Crystal & Symmetry & System & Theory & Remark & Electron affinity [eV] \\
\hline
TaSe2H & R3m & sheet, layer count 2 & LAK & - & 3.58 \\
ordered Ge0.25Si0.75(110) surface & I-42d & slab thickness 15.5 Å, H-passivated & LAK & - & 3.33 \\
CdHg2SeTe2(100) surface & Cmc2_1 & 20.2 Å slab & DFT (LDA) & - & 4.94 \\
TaTi2O6 & P42/mnm & (001) surface, 8.9 Å film & PBEsol+SOC & - & 3.53 \\
Cd2Zn3Se5 & I-4m2 & (100) surface, 8.2 Å film & hybrid DFT (HSE06) & - & 3.79 \\
AlNbO4 (aluminum niobium oxide) & C2/c & (010) slab, 15.1 Å slab & hybrid DFT (HSE06) & - & 3.75 \\
Cu2SiS3(010) surface & Fdd2 & 16.5 Å slab & HSE12s & - & 4.00 \\
CdInSbSe(11-20) surface & R3m & 13.4 Å slab & DFT (r2SCAN) & - & 4.08 \\
SrBeAsH(11-20) surface & P3m1 & 5.9 Å slab & PBEsol+D3(BJ) & - & 3.06 \\
Cd2HgTe3 & Pmn21 & (100) surface, 4.6 Å film & HISS & - & 3.26 \\
RhSbSe4 & C2/m & sheet, 2 layers & N12 & - & 4.50 \\
AgInSe2 & R3m & (11-20) surface, 4.3 Å film & DFT (PBEsol) & - & 4.03 \\
Fe2Ga2S5 (iron gallium sulfide) & P6_3/mmc & sheet, layer count 2 & hybrid DFT (HSE06) & not the ground state; doubtful & 3.56 \\
intermetallic CeSn(10-10) surface & P6_3/mmc & 7.5 Å slab & hybrid DFT (HSE06) & - & 4.04 \\
CaCO3(001) surface & P-1 & 18.7 Å slab & hybrid DFT (HSE06) & - & 0.89 \\
SrTlO2Br(010) surface & P2_1/m & 8.7 Å slab & DFT (PBEsol) & - & 3.55 \\